Computed values

r²SCAN run on VNbO4 in Cmm2 finished: net magnetization = 0.33 Bohr magnetons per atom
PBEsol run on Co5Al in P-62m, #189, (10-10) face, 7.4 Å film finished: net magnetization = 1.23 Bohr magnetons per atom
PBEsol run on CaFe2SiP in I4mm, #107, (100) face, 5.8 Å film finished: net magnetization = 0.49 Bohr magnetons per atom
EV93 run on copper(II) metavanadate (CuV2O6) in P-1, #2, (110) face, 12.8 Å film finished: net magnetization = 0.11 Bohr magnetons per atom
HISS run on CrFe2Pd8 in C2/m, (100) surface, 13.2 Å film (remark: not the ground state; doubtful: the run may have ended in a false, metastable or unconverged electronic or spin state) finished: net magnetization = 1.09 Bohr magnetons per atom
r²SCAN run on HfZrCoSi2 in I-4m2, #119, (100) face, 3.8 Å film finished: net magnetization = 0.20 Bohr magnetons per atom
PBEsol run on BaTiNiAs2 in I-4m2, #119, (100) face, 6.0 Å film finished: net magnetization = 0.17 Bohr magnetons per atom
HISS run on Cs4RuO4 in I4/m, #87 (remark: not the ground state) finished: net magnetization = 0.22 Bohr magnetons per atom
SOGGA run on rubidium hexafluororuthenate(V) (RbRuF6) in R-3m, #166, (11-20) face, 11.7 Å film finished: net magnetization = 0.38 Bohr magnetons per atom
r²SCAN run on MnPtGe in P-6m2, #187, (11-20) face, 4.2 Å film finished: net magnetization = 1.42 Bohr magnetons per atom
HSE06 run on ScFeC2 in P4/nmm, #129, (100) face, 6.6 Å film finished: net magnetization = 0.62 Bohr magnetons per atom
vdW-DF-cx run on Ba2VO4 in I4/mmm, #139, (001) face, 13.3 Å film finished: net magnetization = 0.10 Bohr magnetons per atom
HSE06 run on Cr3CAs in Cmcm, #63 (remark: not the ground state) finished: net magnetization = 1.55 Bohr magnetons per atom
HISS run on Ir2CoPt in R3m, #160, (11-20) face, 8.1 Å film finished: net magnetization = 0.89 Bohr magnetons per atom
PBEsol run on MgScTi4Co6 in I4/mmm finished: net magnetization = 0.16 Bohr magnetons per atom
AM05 run on Fe5B2 in Cmmm, #65, (100) face, 4.3 Å film finished: net magnetization = 1.70 Bohr magnetons per atom
PBEsol run on Ba2Ag2CoO2Se2 in I4/mmm, #139, (100) face, 8.1 Å film finished: net magnetization = 0.25 Bohr magnetons per atom
HSE06 run on Pt3Ni in Pmmm, (110) surface, 4.4 Å film finished: net magnetization = 0.67 Bohr magnetons per atom
r²SCAN run on monoclinic La2MnNiO6, (010) face, 10.8 Å film finished: net magnetization = 0.50 Bohr magnetons per atom
r²SCAN run on MoFe4 in I4/m, (101) surface, 7.9 Å film (remark: doubtful) finished: net magnetization = 1.92 Bohr magnetons per atom
HSE06 run on Mn2FeB2 in P4/mbm, #127, (101) face, 7.7 Å film finished: net magnetization = 1.59 Bohr magnetons per atom
PBEsol run on CeRhPb in P-62m, #189, (10-10) face, 6.5 Å film finished: net magnetization = 0.16 Bohr magnetons per atom
r²SCAN+rVV10 run on manganese fluorotitanate (MnTiF6) in Fm-3m, #225, (001) face, 7.9 Å film finished: net magnetization = 0.62 Bohr magnetons per atom
HSE06 run on PdFeOTe in P4/nmm finished: net magnetization = 1.06 Bohr magnetons per atom